DFT results

compound, system, functional, remark, result
a-SiO₂ (4.1 OH/nm²), "reaction [C2H3O2]* + Mo(CO)6 → [C2H3O2]Mo(CO)5* + CO at a full inhibitor layer of acetic acid (bound by AcOH + OH* → C2H3O2* + H2O; 3.4 per nm²), 1.45 nm² surface unit cell", rev-vdW-DF2//r2SCAN+rVV10, not checked against measurements; one patch of a glass that a learned potential made; the slab has a lower form, reaction energy from the separated reactants to the adsorbed products 0.30 eV; overall energy change of reaction from isolated reactants to isolated products 0.48 eV
a-HfO₂ (6.7 OH/nm²), "reaction O-H* + Hf(NMe2)4 → O-Hf(NMe2)3* + HNMe2 (Hf(NMe2)4 = tetrakis(dimethylamido)hafnium) at a full inhibitor layer of pivalic acid (bound by tBuCOOH + OH* → C5H9O2* + H2O; 3.3 per nm²), 1.19 nm² surface unit cell", r2SCAN+rVV10, "not checked against measurements; a surface atom is drawn up, over an unknown barrier; one patch of a glass that a learned potential made", reaction energy from the separated reactants to the adsorbed products 0.93 eV; overall energy change of reaction from isolated reactants to isolated products 1.08 eV
CHC(C)C(CH₃)CO* → CCC(CH₃)CO* + CH* on Ru(101̄5), -, RPBE//rev-vdW-DF2, not checked against measurements, reaction energy with each species adsorbed separately 0.00 eV
reaction of adsorbed MoNCl₄ with adsorbed H to produce adsorbed MoNCl₃ and HCl on the Mo/N-terminated (001) surface of β-Mo₂N, -, RPBE//rev-vdW-DF2, this method puts whole depositions too far uphill, reaction energy with each species adsorbed separately 0.91 eV
reaction cyclo[CH(SiH)CHCHCHCH]* → (Cp)* + SiH* on Si-terminated TaSi₂(101̄2), -, rev-vdW-DF2, not checked against measurements, reaction energy with each species adsorbed separately 0.11 eV
bare (110) face of tungsten, "reaction Ru(dmpd)2 → C14H21Ru* + H* (by C-H scission; Ru(dmpd)2 = bis(2,4-dimethylpentadienyl)ruthenium), 1.13 nm² surface unit cell", rev-vdW-DF2//r2SCAN+rVV10, not checked against measurements, "reaction energy from the separated reactants to the adsorbed products, with the surface annealed -5.15 eV"
"bond-breaking step O₃* → O₂* + O* on oxygen-precovered iridium (111), 9.7 O nm⁻²", 1.03 nm² surface supercell, optB88-vdW//rev-vdW-DF2, "not checked against measurements; the layer rearranges into a higher form than its reference, and a lower one may exist; it may split as it lands; the search may have missed a lower arrangement of the layer", reaction energy with each species adsorbed separately -1.01 eV
the reaction SiCl3N(CH3)2* → SiCl2N(CH3)2* + Cl* on Co/Si-terminated CoSi(100), -, optB88-vdW//rev-vdW-DF2, "not checked against measurements; an adsorbed state has a lower form, perhaps behind a barrier", reaction energy with each species adsorbed separately -1.30 eV
bare (111) face of copper, "reaction SiPh(OMe)3 → SiPh(OMe)2* + OMe* (SiPh(OMe)3 = trimethoxy(phenyl)silane), 1.48 nm² surface unit cell", r2SCAN+rVV10, not checked against measurements, reaction energy from the separated reactants to the adsorbed products -0.80 eV
surface reaction Al(CH₃)₃Cl(ads) + Rh(CO)₂(ads) → Al(CH₃)₂Cl(ads) + Rh(CH₃)(CO)₂(ads) on Rh(111), -, RPBE//rev-vdW-DF2, this method puts whole depositions too far uphill; a pose with a barely broken bond is lower, reaction energy with each species adsorbed separately -0.86 eV
clean Si(001)-(2×1) with one subsurface P atom just below the reaction site, "reaction BH3(g) → BH2* + H* (dissociative adsorption) at the two atoms of one dimer (bare Si and bare Si), surface cell area 2.36 nm²", r2SCAN+rVV10, not checked against measurements, E(product) − E(separated reactants) -2.19 eV
CH₂C(CH)O* + O* -> CH₂C(C)O* + OH* on Pt (111), -, RPBE//rev-vdW-DF2, not checked against measurements, reaction energy with each species adsorbed separately -0.08 eV
the reaction CH3N* → CH3* + N* on Al-terminated Al3Ta(110), -, rev-vdW-DF2, not checked against measurements, reaction energy with each species adsorbed separately 0.34 eV
splitting of chemisorbed CH₂CHCHCH₂ into adsorbed CH₂CHCHCH and a hydrogen adatom on Al-terminated θ-CuAl₂(001), -, RPBE//rev-vdW-DF2, not checked against measurements, reaction energy with each species adsorbed separately 0.45 eV
reaction Ti(CH3CH(CH3)O)4* → Ti(CH3CH(CH3)O)3* + CH3CH(CH3)O* on Si-terminated C54-TiSi2(111), -, RPBE//rev-vdW-DF2, this method puts whole depositions too far uphill, reaction energy with each species adsorbed separately -0.41 eV
bare (110) face of molybdenum, "reaction MoO2Cl2 → MoOCl2* + O* at a full inhibitor layer of pivalic acid (bound by tBuCOOH → C5H9O* + O* + ½ H2; 2.6 per nm²), 1.54 nm² surface unit cell", optB88-vdW//r2SCAN+rVV10, "not checked against measurements; the inhibitors move aside, over an unknown barrier", reaction energy from the separated reactants to the adsorbed products -2.16 eV
"amorphous Si₃N₄, surface groups: 4.3 NH₂/nm² + 4.3 NH/nm²", "reaction N-H* + SiH2(NEt2)2 → N-SiH2(NEt2)* + HNEt2 (SiH2(NEt2)2 = bis(diethylamino)silane), 2.33 nm² surface unit cell", optB88-vdW//r2SCAN+rVV10, not checked against measurements; its edge-sharing tetrahedra may be unusually reactive; one patch of a glass that a learned potential made; the slab has a lower form, reaction energy from the separated reactants to the adsorbed products -1.06 eV; overall energy change of reaction from isolated reactants to isolated products -0.61 eV; gaseous product desorption energy 0.44 eV
"fluorinated (0001)-oriented alpha-phase Al₂O₃, fluorine areal density 15.3×10¹⁴ cm⁻²", "ligand transfer F* + BCl3 → Cl* + BFCl2, which hands Cl to a top Al atom (originally bonded to 3 O and 3 F; already with 2 Cl in place of as many F), surface unit cell of 1.37 nm²", rev-vdW-DF2//r2SCAN+rVV10, not checked against measurements; a surface atom is also pulled from its site, "energy of reaction from the isolated reactants to the adsorbed products, without desorption 0.82 eV"
reaction CH3* → CH2* + H* on Al/Ni-terminated NiAl(110) precovered with 5.3 CH3 per nm², 0.94 nm² surface supercell, r2SCAN+rVV10//rev-vdW-DF2, not checked against measurements, reaction energy with each species adsorbed separately 0.28 eV
scission of SiFI* into SiI* and F* on the (011) face of IrSi terminated by Si (axes b < a < c), -, optB88-vdW//rev-vdW-DF2, not checked against measurements; an adsorbate has partly split, reaction energy with each species adsorbed separately 0.07 eV
reaction Ru(acac)2(CO)2* → Ru(acac)2(CO)* + CO* on Ru/Si-terminated CsCl-type RuSi(110), acac: acetylacetonate, rev-vdW-DF2, this method puts whole depositions too far uphill, reaction energy with each species adsorbed separately -1.42 eV
dissociation of adsorbed AlF₂ into adsorbed AlF and F on the Al/Ir-terminated IrAl(110) surface, -, r2SCAN+rVV10//rev-vdW-DF2, this method puts whole depositions too far uphill, reaction energy with each species adsorbed separately 0.94 eV
"MoSi₂(101̄1) surface reaction SiClI₂* → SiClI* + I* (hexagonal crystal structure, Si-terminated slab)", -, RPBE//rev-vdW-DF2, not checked against measurements; the surface itself rearranges, reaction energy with each species adsorbed separately -0.79 eV